When an O atom (bonded to 2 Ga and 1 Zn; 3.59 Å from the defect) at interstitial H (charge -1; as a hydroxyl; nearest metals In at 2.4 Å, Ga at 2.5 Å, Ga at 2.7 Å, In at 2.8 Å and In at 2.8 Å) in amorphous In-Ga-Zn-O (In:Ga:Zn = 1:4:1) is calculated with LAK on r2SCAN geometries (remark: such values missed their lab check; a learned potential made the glass; metals trap two of the electrons, and in HSE06 such forms are almost never as stable as charge +1; includes a lasting rearrangement of the glass), the C_Q(¹⁷O) is 5.39 MHz.
When the reaction SiH3N(CH3)2(g) + Si2Cl6(g) → CH3N(CH3)SiH2SiCl3(g) + SiHCl3(g) is calculated with PW6B95-D3(BJ)//ωB97X-D3(BJ) (remark: not checked against measurements), the enthalpy of activation at 298 K (singlet pathway, from separated reactants) is 182.0 kJ mol⁻¹.
We ran DD-PBE0 on r2SCAN geometries on one additional La atom in an amorphous borosilicate network with four B atoms per 15 Si atoms (+1 charge state, average over supercells) (remark: not checked against measurements; the glass is a bond-switching model; a lower path may be missing; an electronic state is unsure) and found that its overall barrier to travel 10 Å from the most stable position is 2.54 eV.
We ran LAK with a full core hole on r2SCAN geometries on an O atom (of a hydroxyl; neighbours Ga at 2.02 Å (which has 5 O), Ga at 2.15 Å (5 O), In at 2.32 Å (6 O); H at 0.991 Å; 0.99 Å from the defect) at interstitial H (charge +1; as a hydroxyl; nearest metals Ga at 2.5 Å, Ga at 2.6 Å, In at 2.8 Å, Ga at 2.8 Å and Ga at 2.8 Å) in amorphous In-Ga oxide (In:Ga = 1:5) (1 eV broadening, energy scale calibrated to ZnO's measured peak) (remark: such values missed their lab check; a learned potential made the glass; includes a lasting rearrangement of the glass) and found that its leading-edge position of the O K-edge XAS at σ_abs = 0.25 Mb is 533.78 eV, its centre of gravity of the oxygen K-edge X-ray absorption spectrum over 528–548 eV is 539.65 eV, its photon energy of the 1st of 2 absorption maxima at the oxygen K edge is 536.6 eV and its photon energy of O K-edge absorption peak 2 of 2 is 540.0 eV.